{"formula": "wurtzite MgSe", "case": "+2.25% uniaxial strain parallel to [1-100]", "xc": "PET-OMat-S+D3(BJ) (machine-learned potential)", "strain energy [meV per atom]": 1.617, "uniaxial stress (+ tensile, − compressive) [GPa]": 0.925}
{"formula": "Na₂Pb₂S₃", "sg": "C2/m", "case": "-0.75% uniaxial strain parallel to [001]", "xc": "r2SCAN+rVV10+SOC", "strain energy [meV per atom]": 0.116, "uniaxial stress (+ tensile, − compressive) [GPa]": -0.178}